First-principles data

DFT-PBEsol run on tetragonal Nb₅Ir₄Pd (P4/mmm) finished: bulk modulus = 263 GPa
r²SCAN+rVV10 run on Ba2FeWO6 (Fm-3m) (remark: doubtful: the run may have ended in a false, metastable or unconverged electronic or spin state) finished: density of states within about 0.4 eV of the Fermi level = 0.243 states/eV per atom, spin polarisation near the Fermi level = -99.76 %
DFT-HSE06 run on Cd2GeAs4 (Pnma), Pb substituting for Cd, 1 in 8 finished: calculated widest gap near the Fermi level = 0.383 eV, calculated gap between filled and empty levels = 0.383 eV
PBEsol+D3(BJ) run on θ-Al₂O₃, (100) surface plane, film thickness 11.5 Å (remark: doubtful: it includes the strain energy of another functional's geometry) finished: surface energy = 1.10 J/m² [expt.: Al2O3 (phase not stated): mean surface energy = 0.905 J/m² (face)]
DFT-PBEsol run on Na3BrI2 (I4/mmm) finished: static dielectric constant = 7.9
DFT-HSE06 run on monoclinic PtGeS₂Se (C2/m) finished: calculated widest gap near the Fermi level = 1.817 eV, calculated gap between filled and empty levels = 1.817 eV
HISS run on rhombohedral LaGaO₃ (R3̄c) finished: calculated widest gap near the Fermi level = 6.778 eV, calculated gap between filled and empty levels = 6.778 eV [expt.: LaGaO3 (orthorhombic perovskite, Pnma): band gap = 4.4 eV]
DFT-r2SCAN run on YRuSn3 (I4mm) finished: formation energy = -0.32 eV per atom